Calculated properties

We ran HISS on CaAgCuSi2 (I-4m2) (at 4.5 GPa) (remark: without LO-TO splitting) and found that its highest Γ-point phonon frequency is 485 cm^-1.